Mg$_4$PdAl intermetallic [I422] / r2SCAN meta-GGA / a: 6.725 angstrom / c-axis length: 5.185 angstrom / ρ: 3.266 g/cm^3 / avg. NN distance r$_{NN}$: 2.754 angstrom / minimum distance between any two atoms: 2.592 angstrom
lithium iron chloride (LiFeCl$_4$) [I$\bar{4}$], point defect Zn$_{Li}$, substitution level 1/5 / r2SCAN meta-GGA / a: 5.492 angstrom / c-axis length: 10.43 angstrom / average distance from the dopant site to its 4 nearest neighbors: 2.281 angstrom / volume change per atom: -0.649 %
rubidium potassium gold antimonide (RbKAuSb) [Ama2] / r2SCAN meta-GGA / a: 6.784 angstrom / cell length b: 7.880 angstrom / c-axis length: 10.79 angstrom
GaAlAsSb [P$\bar{4}$m2] / r2SCAN meta-GGA / a: 4.190 angstrom / c-axis length: 11.79 angstrom
ε-titanium(II) oxide, point defect Rh$_{Ti}$ (3-fold site), substitution level 1/18 / r2SCAN meta-GGA / a: 4.980 angstrom / c-axis length: 2.880 angstrom / average distance from the dopant site to its 3 nearest neighbors: 2.179 angstrom / volume change per atom: 0.522 %
CoPd$_5$ intermetallic [R32] / DFT (PBEsol) / a: 4.687 angstrom / c-axis length: 13.32 angstrom
fluorite-type PtSn$_2$ [Fm$\bar{3}$m], point defect Cu$_{Pt}$, substitution level 1/8 / r2SCAN meta-GGA / a: 6.476 angstrom / average distance from the dopant site to its 8 nearest neighbors: 2.778 angstrom / volume change per atom: -0.211 %
CoNiCu$_3$Al$_5$ intermetallic [P4mm] / r2SCAN meta-GGA / a: 2.910 angstrom / c-axis length: 14.60 angstrom
LaPtGeSi [P2$_1$/m] / r2SCAN meta-GGA / a: 4.357 angstrom / cell length b: 4.339 angstrom / c-axis length: 8.883 angstrom / ρ: 8.866 g/cm^3 / avg. NN distance r$_{NN}$: 2.668 angstrom / angle β between the conventional lattice vectors a and c: 104.2 deg
CaPt$_3$Ga$_2$ intermetallic [P6/mmm] / r2SCAN meta-GGA / a: 5.587 angstrom / c-axis length: 3.946 angstrom / ρ: 11.91 g/cm^3 / avg. NN distance r$_{NN}$: 2.661 angstrom / average distance from Ca to its 18 nearest neighbors: 3.355 angstrom
Ga5Al3As6Sb2 [Pm], Sn substituting for Sb (next to 1 Al and 3 Ga), 1 in 4 / r2SCAN meta-GGA / a: 8.188 angstrom / cell length b: 4.060 angstrom / c-axis length: 12.36 angstrom / average distance from the dopant site to its 4 nearest neighbors: 2.610 angstrom / volume change per atom: -0.020 %
MnTe [I-4m2] / DFT (PBEsol) / a: 4.386 angstrom / c-axis length: 6.009 angstrom
HfGe3O8 [C2/m], In substituting for Ge (site 2 of 2), 1 in 9 / r2SCAN meta-GGA / a: 9.146 angstrom / cell length b: 5.999 angstrom / c-axis length: 4.572 angstrom / average distance from the dopant site to its 6 nearest neighbors: 2.117 angstrom / volume change per atom: 3.534 %
Ga4Al20SiAs11Sb12 [P3m1] / r2SCAN meta-GGA / a: 8.363 angstrom / c-axis length: 20.67 angstrom
In$_7$GaP$_4$As$_4$ [R3m] / r2SCAN meta-GGA / a: 4.209 angstrom / c-axis length: 82.58 angstrom
lead cadmium tin selenide (Pb$_2$CdSnSe$_4$) [P2/m] / r2SCAN meta-GGA / a: 7.353 angstrom / cell length b: 4.254 angstrom / c-axis length: 7.393 angstrom
Hf$_6$PtBi intermetallic [Pm$\bar{3}$], point defect Zn$_{Pt}$, substitution level 1/4 / r2SCAN meta-GGA / a: 5.510 angstrom / average distance from the dopant site to its 12 nearest neighbors: 3.106 angstrom / volume change per atom: 0.455 %
GdCd$_2$ intermetallic [P6/mmm], point defect Lu$_{Gd}$, doped with 25% lutetium / DFT (PBEsol) / a: 4.900 angstrom / c-axis length: 3.359 angstrom / average distance from the dopant site to its 14 nearest neighbors: 3.292 angstrom / volume change per atom: -1.212 %
cesium platinum oxide (Cs$_4$PtO$_4$) [I4/m], point defect F$_{O}$, substitution level 1/16 / r2SCAN meta-GGA / a: 8.595 angstrom / c-axis length: 5.967 angstrom / average nearest-neighbor distance at the doped site: 2.198 angstrom / volume change per atom: 0.182 %
Pd2GeSi [P4mm], Ag substituting for Pd (10-fold site), 1 in 16 / r2SCAN meta-GGA / a: 3.449 angstrom / c-axis length: 5.076 angstrom / average distance from the dopant site to its 10 nearest neighbors: 2.768 angstrom / volume change per atom: 0.931 %
silver orthothiophosphate (Ag$_3$PS$_4$) [Pmn2$_1$], point defect Ir$_{P}$, substitution level 1/4 / HSE06 hybrid DFT / a: 7.819 angstrom / cell length b: 6.890 angstrom / c-axis length: 6.599 angstrom / average distance from the dopant site to its 4 nearest neighbors: 2.201 angstrom / volume change per atom: 1.036 %
titanium indium nitride (Ti$_2$InN) [P6$_3$/mmc], point defect Ca$_{In}$, substitution level 1/8 / r2SCAN meta-GGA / a: 3.082 angstrom / c-axis length: 14.17 angstrom / average distance from the dopant site to its 12 nearest neighbors: 3.083 angstrom / volume change per atom: 1.916 %
BaMg6Ga4 [P-6m2] / r2SCAN meta-GGA / a: 7.934 angstrom / c-axis length: 4.479 angstrom
Hf$_3$Cu intermetallic [P4/mmm], point defect Mo$_{Hf}$ (13-fold site), substitution level 1/24 / r2SCAN meta-GGA / a: 3.129 angstrom / c-axis length: 7.854 angstrom / average distance from the dopant site to its 13 nearest neighbors: 3.010 angstrom / volume change per atom: -1.110 %